1. C<sub>2</sub>H<sub>7</sub>ClN<sub>4</sub>O<sub>5</sub> in P2<sub>1</sub>/c: HSE06+D3(BJ) cell volume per atom 9.5 Å^3/atom
2. Sc<sub>2</sub>AlBN<sub>4</sub> in P-6m2: r2SCAN meta-GGA cell volume per atom 11.2 Å^3/atom
3. HfTiSe4 in C2/c: r2SCAN+D3(BJ) cell volume per atom 23.5 Å^3/atom
4. LaO<sub>2</sub> in Fm-3m: r2SCAN-L cell volume per atom 15.7 Å^3/atom
5. C<sub>12</sub>H<sub>4</sub>N<sub>2</sub>Se<sub>2</sub> in P-1: rVV10 cell volume per atom 12.7 Å^3/atom
6. Mo4Fe in I4/m: r2SCAN meta-GGA cell volume per atom 15.0 Å^3/atom
7. SrPdSb3 in I4mm: AM05 cell volume per atom 27.0 Å^3/atom
8. HfMn<sub>2</sub>P<sub>2</sub> in I4/mmm: SevenNet-0 (machine-learned potential) cell volume per atom 13.1 Å^3/atom